Computed values

Crystal & Case & Functional & Remark & Result \\
\hline
amorphous InGaZnO$_{4}$ generated with a cooling rate of 270 K/ps & Ga atom (bonded to 4 O; 3.24 Å from the defect) at interstitial H (charge -1; as a hydroxyl; nearest metals In at 2.7 Å, In at 2.8 Å, Ga at 3.2 Å, In at 3.5 Å and Zn at 3.5 Å) & HSE06 on r2SCAN geometries & such values missed their lab check; a learned potential made the glass; it may ionize in a larger cell; metals trap two of the electrons, and in HSE06 such forms are almost never as stable as charge +1 & ⁷¹Ga NMR quadrupolar coupling parameter C_Q 8.4 MHz \\
α-cristobalite SiO$_{2}$(101) at a single-silanol coverage of 4.9 groups/nm² & etch step (*O)3Si(OCH3) + HCl(g) → (*O)3SiCl + CH3OH(g) (HCl replacing OCH3), periodic slab with a lateral area of 1.63 nm² & transition-state theory on HSE06-D3(BJ)//r2SCAN+rVV10 & r2SCAN+rVV10 missed its lab check on barriers & log10(r/s⁻¹) for barrier crossing per vacant site from the gas at 1 Torr and 25 °C -13.8; log10(r/s⁻¹) for barrier crossing per vacant site from the gas at 1 Torr and 250 °C -7.2; log10(r/s⁻¹) for barrier crossing per vacant site from the gas at 1 Torr and 600 °C -3.6; log₁₀[k(25 °C)/s⁻¹] for reaction from the adsorbed complex -11.1; log₁₀[k(250 °C)/s⁻¹] for reaction from the adsorbed complex -1.2; log₁₀[k(600 °C)/s⁻¹] for reaction from the adsorbed complex 4.1 \\